DFT results

compound  system  theory  remark  smallest-magnitude principal value of the ¹⁷⁷Hf hyperfine tensor [MHz]  principal component of A(¹⁷⁷Hf) with the second-largest magnitude [MHz]  ¹⁷⁷Hf A-tensor eigenvalue of largest magnitude [MHz]
monoclinic HfO2  N–Si complex (N_i–Si_Hf), charge +2, spin 1/2, about C1 symmetry, nucleus: Hf with 7 O at 2.01 to 2.31 Å, 3.18 Å from the atom with the most spin  HSE  the isotropic part lacks core polarization  18.5  18.9  27.0